Computed values

When the reaction AlHMe2 → AlMe2* + H* (AlHMe2 = hydridodimethylaluminium) on TiN (100), bare (lateral cell area 1.16 nm², under 10 Pa of gas) is calculated with transition-state theory on rev-vdW-DF2//r2SCAN+rVV10 (remark: this method missed its lab check on sticking probabilities; with estimated vibrations), the log10 of the rate constant from the adsorbed state in s⁻¹ at 250 °C is -3.8. We ran transition-state theory on optB88-vdW//r2SCAN+rVV10 on the reaction Hacac → C5H7O2* + H* (by C-H scission; Hacac = acetylacetone (enol)) on clean (111) surface of copper (lateral cell area 0.88 nm², under 10 Pa of gas) (remark: r2SCAN+rVV10 missed its lab check on sticking probabilities) and found that its log10 of the rate constant from the adsorbed state in s⁻¹ at 250 °C is 1.1.